crystal; space group; case; method; remark; result; experiment
rhombohedral Ta3W2C5; R-3m; at a pressure of 4 GPa; PBEsol; doubtful; electronic density of states near the Fermi level (within about 0.2 eV) 0.321 states/eV per atom; -
Sr2CrPbO6; Fm-3m; -; PBEsol; -; "electronic density of states near the Fermi level (within about 0.2 eV) 0.512 states/eV per atom; electron spin polarization in an energy window around EF 99.44 %; highest spin magnetic moment among all atomic sites 1.879 μB"; -
hexagonal HfCrN2; P-6m2; -; r2SCAN; doubtful; electronic density of states near the Fermi level (within about 0.2 eV) 0.369 states/eV per atom; -
tetragonal NbGe2; I4/mmm; at a pressure of 3 GPa; PBE; -; "electronic density of states near the Fermi level (within about 0.2 eV) 0.315 states/eV per atom; mean Fermi velocity ⟨vF⟩ 6.840 10⁵ m/s"; -
orthorhombic Li3Ag3Sn2; Pmm2; -; LDA (VWN); -; electronic density of states near the Fermi level (within about 0.2 eV) 0.252 states/eV per atom; -
orthorhombic HfSi; Cmmm; -; r2SCAN; -; electronic density of states near the Fermi level (within about 0.2 eV) 0.419 states/eV per atom; -
cubic Ag3Sn; Pm-3m; -; PBE; -; "electronic density of states near the Fermi level (within about 0.2 eV) 0.292 states/eV per atom; mean Fermi velocity ⟨vF⟩ 11.76 10⁵ m/s"; -
CsK; Pm-3m; -2% biaxial strain in the (001) plane; r2SCAN; -; "electronic density of states near the Fermi level (within about 0.2 eV) 0.928 states/eV per atom; mean Fermi velocity ⟨vF⟩ 4.837 10⁵ m/s; elastic strain energy -0.182 meV/atom; mean biaxial stress (tension positive) -0.002 GPa"; -
tetragonal CuO; P4_2/mmc; under biaxial strain of +1.2% in the (001) plane; PBEsol; -; "electronic density of states near the Fermi level (within about 0.2 eV) 0.539 states/eV per atom; mean Fermi velocity ⟨vF⟩ 3.095 10⁵ m/s; elastic strain energy 1.606 meV/atom; mean biaxial stress (tension positive) 2.304 GPa"; -
tetragonal ordered Hf0.8Ti0.2N; I4/mmm; -; WC; -; electronic density of states near the Fermi level (within about 0.2 eV) 0.341 states/eV per atom; -
tetragonal BaNi2P2; I4/mmm; +2% biaxial strain in (001), no Poisson relaxation; PBEsol+SOC; -; electronic density of states near the Fermi level (within about 0.2 eV) 0.733 states/eV per atom; -
cubic ScN; Fm-3m; in the unit cell of TiN; PBEsol+SOC; -; electronic density of states near the Fermi level (within about 0.2 eV) 0.047 states/eV per atom; -
cubic ScAg2Mg; Fm-3m; -; PBEsol; -; "electronic density of states near the Fermi level (within about 0.2 eV) 0.665 states/eV per atom; mean Fermi velocity ⟨vF⟩ 5.262 10⁵ m/s"; -
hexagonal WReS2Se2; P-6m2; -; MS2; -; electronic density of states near the Fermi level (within about 0.2 eV) 0.450 states/eV per atom; -
hexagonal AgAu4Sb; P-6m2; -; revTPSS; -; electronic density of states near the Fermi level (within about 0.2 eV) 0.294 states/eV per atom; -
tetragonal Sr2AsH; P4/mmm; under biaxial strain of -3% in the (001) plane; PBE; doubtful; electronic density of states near the Fermi level (within about 0.2 eV) 0.030 states/eV per atom; -
rhombohedral HgSnSe2; R-3m; in the unit cell of PbSnSe2; revTPSS; -; "electronic density of states near the Fermi level (within about 0.2 eV) 0.415 states/eV per atom; mean Fermi velocity ⟨vF⟩ 5.295 10⁵ m/s"; -
tetragonal ordered Hf0.75Zr0.25C; P4/mmm; -; PBEsol; -; electronic density of states near the Fermi level (within about 0.2 eV) 0.144 states/eV per atom; -
rock-salt VC; -; -; r2SCAN; -; "electronic density of states near the Fermi level (within about 0.2 eV) 0.545 states/eV per atom; mean Fermi velocity ⟨vF⟩ 4.848 10⁵ m/s"; -
cubic SmS; Fm-3m; uniaxial [110] strain of +2%; WC; -; "electronic density of states near the Fermi level (within about 0.2 eV) 3.905 states/eV per atom; mean Fermi velocity ⟨vF⟩ 0.526 10⁵ m/s; electron spin polarization in an energy window around EF 95.64 %; highest spin magnetic moment among all atomic sites 5.635 μB"; -
rhombohedral TlGaSeTe; R3m; -; LDA; -; electronic density of states near the Fermi level (within about 0.2 eV) 0.130 states/eV per atom; -
hexagonal AgAu4In; P-6m2; -; revTPSS; -; electronic density of states near the Fermi level (within about 0.2 eV) 0.277 states/eV per atom; -
L21 ZnCo2Ge; -; in the unit cell of FeCo2Ge; PW91; -; "electronic density of states near the Fermi level (within about 0.2 eV) 0.641 states/eV per atom; mean Fermi velocity ⟨vF⟩ 2.854 10⁵ m/s; electron spin polarization in an energy window around EF 40.44 %; highest spin magnetic moment among all atomic sites 0.215 μB"; -
B2 CuZn; -; -; vdW-DF; -; "electronic density of states near the Fermi level (within about 0.2 eV) 0.253 states/eV per atom; mean Fermi velocity ⟨vF⟩ 13.07 10⁵ m/s"; -
tetragonal NbCrN2; P4/mmm; uniaxial [100] strain of -1.5%; LDA; -; "electronic density of states near the Fermi level (within about 0.2 eV) 0.454 states/eV per atom; mean Fermi velocity ⟨vF⟩ 5.912 10⁵ m/s; electron spin polarization in an energy window around EF 0.02 %; highest spin magnetic moment among all atomic sites 1.976 μB"; -
rhombohedral Ni3CoN; R3m; -; PBE; -; "electronic density of states near the Fermi level (within about 0.2 eV) 1.053 states/eV per atom; electron spin polarization in an energy window around EF -19.17 %; highest spin magnetic moment among all atomic sites 0.339 μB"; -
tetragonal K2PdF4; I4/mmm; -; PBE; -; electronic density of states near the Fermi level (within about 0.2 eV) 0.243 states/eV per atom; -
orthorhombic InB3N3Sb; Pmm2; at a pressure of 2 GPa; PBE+D3(BJ); doubtful; electronic density of states near the Fermi level (within about 0.2 eV) 0.215 states/eV per atom; -
trigonal Hf4Al2CN; P-3m1; -; PBEsol; -; electronic density of states near the Fermi level (within about 0.2 eV) 0.332 states/eV per atom; -
WReSe4; -; ultrathin sheet; PBEsol; -; electronic density of states near the Fermi level (within about 0.2 eV) 0.238 states/eV per atom; -
tetragonal GdRu2Ge2; I4/mmm; in the unit cell of GdRu2Si2; r2SCAN; -; "electronic density of states near the Fermi level (within about 0.2 eV) 0.467 states/eV per atom; electron spin polarization in an energy window around EF -5.78 %; highest spin magnetic moment among all atomic sites 6.832 μB"; -
cubic Ti; Fm-3m; -; SCAN; -; "electronic density of states near the Fermi level (within about 0.2 eV) 1.584 states/eV per atom; mean Fermi velocity ⟨vF⟩ 3.506 10⁵ m/s; GH 42.54 GPa; VRH-averaged elastic modulus E 114.6 GPa; elastic tensor component C11 150.9 GPa; elastic tensor component C12 111.8 GPa"; "Ti (hcp, P63/mmc): Young's modulus = 116 GPa (293 K); Ti (α, P63/mmc): shear modulus = 45.6 GPa"